Computed values

Na2Cu2TeO6 in No. 12, at 300 K by r²SCAN → 50% thermal conductivity accumulation frequency at 100 nm grain size 86 cm⁻¹, 90% thermal conductivity accumulation frequency at 100 nm grain size 240 cm⁻¹
YbBO3 in R-3c, at 300 K by r²SCAN → 50% thermal conductivity accumulation frequency at 100 nm grain size 78 cm⁻¹, 90% thermal conductivity accumulation frequency at 100 nm grain size 177 cm⁻¹
TaMnRuSn in No. 216, at 300 K by r²SCAN → 50% thermal conductivity accumulation frequency at 100 nm grain size 111 cm⁻¹, 90% thermal conductivity accumulation frequency at 100 nm grain size 209 cm⁻¹
Bi2MgF12 in P-1, at 300 K by r2SCAN+rVV10 → 50% thermal conductivity accumulation frequency at 100 nm grain size 42 cm⁻¹, 90% thermal conductivity accumulation frequency at 100 nm grain size 184 cm⁻¹